Calculated properties

Compound; Symmetry; Case; Theory; Remark; Result
NiRu; R-3m, rhombohedral; biaxial ε_∥ = -0.8% in (0001) ∥ {111}_cubic; r²SCAN; -; electronic density of states near the Fermi level (within about 0.4 eV) 1.261 states/eV per atom
AlPt6Zn; P4/mmm, tetragonal; -; GGA-PBEsol; -; electronic density of states near the Fermi level (within about 0.4 eV) 0.678 states/eV per atom
CrHf2CN2; P3m1; neutral Cr-on-Hf antisite (next to 3 C and 3 N), 24-atom cell; GGA-PBEsol; doubtful; "electronic density of states near the Fermi level (within about 0.4 eV) 0.316 states/eV per atom; spin polarization P close to the Fermi level -23.91 %; net magnetic moment of the simulation cell (spin only) 6.011 μ_B; maximum atom-resolved spin moment 2.038 μ_B"
Pt3Si4Ti; Pm, monoclinic; -; r2SCAN+SOC; -; electronic density of states near the Fermi level (within about 0.4 eV) 0.445 states/eV per atom
Li2Sn5; P4/mbm, tetragonal; bismuth substitutional on tin (site 2 of 2), Bi doping level: 10%; LAK; doubtful; electronic density of states near the Fermi level (within about 0.4 eV) 0.317 states/eV per atom
B2Co3Sc; P6/mmm, hexagonal; carbon substitutional on boron, C doping level: 16.7%; GGA-PBE; -; electronic density of states near the Fermi level (within about 0.4 eV) 0.538 states/eV per atom
B2Ir2PdZn; Cc, monoclinic; -; DFT-LDA; -; electronic density of states near the Fermi level (within about 0.4 eV) 0.289 states/eV per atom
LaZn2; Fd-3m, cubic; neutral hydrogen interstitial defect, 24 atoms/cell; GGA-PBE; -; electronic density of states near the Fermi level (within about 0.4 eV) 0.610 states/eV per atom
SSeTi2; Imm2, orthorhombic; -; WC; -; electronic density of states near the Fermi level (within about 0.4 eV) 0.374 states/eV per atom
AlCu6Sn; Pmm2, orthorhombic; -; r²SCAN; -; electronic density of states near the Fermi level (within about 0.4 eV) 0.275 states/eV per atom
Al4C5Hf2; C2/m, monoclinic; -; BLYP; -; electronic density of states near the Fermi level (within about 0.4 eV) 0.147 states/eV per atom
ZrWCS; P-6m2; Te substituting for S (next to 6 Zr), 1 in 8; GGA-PBE; -; electronic density of states near the Fermi level (within about 0.4 eV) 0.423 states/eV per atom